Q: What does DFT-r2SCAN give for LaScCu₁₀ (space group Pmmm, #47)?
A: The ε2^inter(0.5 eV) is 107, the ε2^inter(0.75 eV) is 62, the ε2^inter(1 eV) is 32, the ε2^inter(1.25 eV) is 19, the ε2^inter(1.5 eV) is 12 and the ε2^inter(2 eV) is 10.